{"formula": "monoclinic Ag2In2TeSe3", "sg": "C2", "case": "at T = 300 K", "xc": "r2SCAN+rVV10", "κ_L [W m-1 K-1]": 0.67, "isotopically pure κ_ph [W m-1 K-1]": 0.67, "lattice thermal conductivity at a grain size of 100 nm [W m-1 K-1]": 0.55, "lattice thermal diffusivity [mm²/s]": 0.48, "constant-volume heat capacity [MJ/(m³ K)]": 1.38, "heat-capacity-weighted anharmonic linewidth-to-frequency ratio in percent": 6.5}
{"formula": "monoclinic CaYCuTe3", "sg": "P21/m", "case": "at T = 300 K", "xc": "r2SCAN+rVV10", "a-axis lattice thermal conductivity [W m-1 K-1]": 1.2, "lattice thermal conductivity along [010] [W m-1 K-1]": 1.8, "lattice thermal conductivity κ_l in the c direction [W m-1 K-1]": 1.2}
{"formula": "tetragonal AgCu2VSe4", "sg": "P-42m", "case": "at T = 600 K", "xc": "r2SCAN meta-GGA", "a-axis lattice thermal conductivity [W m-1 K-1]": 1.7, "lattice thermal conductivity along [010] [W m-1 K-1]": 1.7, "lattice thermal conductivity κ_l in the c direction [W m-1 K-1]": 1.1}
{"formula": "orthorhombic CuMg14AlO16", "sg": "Pmmm", "case": "at T = 600 K", "xc": "r2SCAN meta-GGA", "κ_L [W m-1 K-1]": 5.9, "isotopically pure κ_ph [W m-1 K-1]": 6.0, "lattice thermal conductivity at a grain size of 100 nm [W m-1 K-1]": 4.5, "lattice thermal diffusivity [mm²/s]": 1.4, "constant-volume heat capacity [MJ/(m³ K)]": 4.12, "heat-capacity-weighted anharmonic linewidth-to-frequency ratio in percent": 5.7}